Computed values

| Compound | Space group | Method | Formation energy [eV atom⁻¹] |
|---|---|---|---|
| AlSe2O5F | P2/c | r²SCAN+D4 | -1.71 |